Simulation summary

one-shot HSE06 on r2SCAN+rVV10 orbitals and geometries gives a vacuum-separated Hf₀.₅Zr₀.₅O₂ (1̄01) slab containing 8 cation layers and constructed from the monoclinic structure (space group P21/c) (alternating Hf and Zr planes, 1 NH₃ adsorbed per 35 Å² cell on each surface) (remark: not checked against measurements; sensitive to the arrangement of H; the k-mesh can miss a band edge) an ionisation energy (mean of both faces) of 6.34 eV, an E_vac − E_CBM averaged over both faces of 0.95 eV and a calculated band gap E_g (counting any surface states) of 5.39 eV. r2SCAN+rVV10 gives a free-standing (001) film of 8 cation layers cut from polar orthorhombic (Pca21) ZrO2 (polar axis c, with 2 H2O taken up on each face per 27 Å² cell, faces named by its polarization as cut) (remark: not checked against measurements; the film left that phase as it relaxed, and what it became depends on the search; sensitive to the arrangement of H; the k-mesh can miss a band edge) an ionization energy (IE) at the face with negative polarization charge of 5.24 eV, an E_vac − E_CBM at the positive polar face of 0.73 eV and a depth of the conduction band minimum below the vacuum level of the negative polar face of 0.74 eV.